DFT results

vdW-DF-cx gives a neutral N vacancy (site 2 of 4) in ZrTi4NbN6 in P2/m (24-atom cell) a DOS near E$_{F}$ (about ±0.4 eV) of 0.452 states/eV per atom. HISS gives Hf$_{5}$Si$_{4}$ in P4$_{1}$2$_{1}$2, tetragonal a DOS near E$_{F}$ (about ±0.4 eV) of 0.394 states/eV per atom. DFT (LDA) gives CdS$_{2}$Sn in P4/mmm, tetragonal a DOS near E$_{F}$ (about ±0.4 eV) of 0.174 states/eV per atom. HSE12s gives CRu$_{2}$YZn$_{2}$ in P4/mmm, tetragonal a DOS near E$_{F}$ (about ±0.4 eV) of 0.358 states/eV per atom. DFT-PBEsol gives the Sn$_{Mg}$ defect in Co$_{4}$MgZr in F$\bar{4}$3m, cubic (1 out of 4) a DOS near E$_{F}$ (about ±0.4 eV) of 1.248 states/eV per atom, a spin polarisation near the Fermi level of -40.54 %, a net μ$_{spin}$ per cell of 11.85 μB and a largest atomic spin magnetic moment of 0.863 μB. r²SCAN+D3(BJ) predicts that the neutral V$_{Rb}$ defect in F$_{5}$NaNbORb$_{2}$ in I4mm, tetragonal (cell size N$_{atoms}$ = 30) (remark: doubtful: the average over energy may be far from the value at the Fermi level itself, and can even change the other way) has a DOS near E$_{F}$ (about ±0.4 eV) of 0.288 states/eV per atom. hybrid DFT (HSE06) gives IrW$_{3}$ in Pm$\bar{3}$n, cubic a DOS near E$_{F}$ (about ±0.4 eV) of 0.706 states/eV per atom. DFT-PBEsol predicts that C substituting for O in corundum-type Ti2O3 in R-3c (1 in 24) (remark: doubtful: the average over energy may be far from the value at the Fermi level itself, and can even change the other way) has a DOS near E$_{F}$ (about ±0.4 eV) of 0.457 states/eV per atom. HSE06+D3(BJ) predicts that the Ir$_{Nb}$ defect (site 2 of 2) in NbSe$_{2}$ in P6$_{3}$/mmc, hexagonal (1 out of 12) has a DOS near E$_{F}$ (about ±0.4 eV) of 0.493 states/eV per atom. hybrid DFT (HSE06) gives the neutral B$_{i}$ defect in Au$_{3}$Cu$_{13}$ in Amm2, orthorhombic (cell size N$_{atoms}$ = 32) a DOS near E$_{F}$ (about ±0.4 eV) of 0.220 states/eV per atom. hybrid DFT (HSE06) gives the Sn$_{Al}$ defect in AlCu$_{4}$Sc in F$\bar{4}$3m, cubic (1 out of 4) a DOS near E$_{F}$ (about ±0.4 eV) of 0.218 states/eV per atom. hybrid DFT (HSE06) predicts that the Ir$_{Co}$ defect (site 2 of 3) in Co$_{3}$NiSi$_{2}$ in Pmn2$_{1}$, orthorhombic (1 out of 12) has a DOS near E$_{F}$ (about ±0.4 eV) of 0.225 states/eV per atom, a spin polarisation near the Fermi level of -0.97 %, a net μ$_{spin}$ per cell of 14.05 μB and a largest atomic spin magnetic moment of 1.667 μB. mBEEF gives the neutral W$_{Se}$ defect (site 6 of 6) in a sheet of PdSe$_{6}$WZr (cell size N$_{atoms}$ = 27) a DOS near E$_{F}$ (about ±0.4 eV) of 0.283 states/eV per atom. DFT-PBEsol gives the Mg$_{Bi}$ defect (site 2 of 2) in BiPd$_{3}$ in Pmma, orthorhombic (1 out of 8) a DOS near E$_{F}$ (about ±0.4 eV) of 0.533 states/eV per atom. DFT-PBEsol gives Ba$_{3}$NaNb$_{2}$O$_{9}$ in P$\bar{3}$m1, trigonal a DOS near E$_{F}$ (about ±0.4 eV) of 0.681 states/eV per atom. DFT-PBEsol predicts that the Re$_{Mn}$ defect in Heusler Co$_{2}$GaMn in Fm$\bar{3}$m, cubic (with 12.5% rhenium) has a DOS near E$_{F}$ (about ±0.4 eV) of 0.602 states/eV per atom, a spin polarisation near the Fermi level of 62.10 %, a net μ$_{spin}$ per cell of 32.25 μB and a largest atomic spin magnetic moment of 2.757 μB.